According to revTPSS, Cu1 Fe3 (Fm-3m, no. 225) has a density of 8.49 g/cm³ and a states at Fermi level of 0.70 per eV per atom.

At the PBEsol level, the (210) face of Ru2 Sc1 Ti1 (P4/mmm, no. 123) shows a work function of 3.8 eV.

At the r²SCAN level, Bi4Rh4O13 (F-43m) shows a net magnetic moment of 0.0 μB/atom.

At the r²SCAN level, Ir1 Se5 Tb6 (C2/m, no. 12) shows a formation energy of -1.9 eV/atom.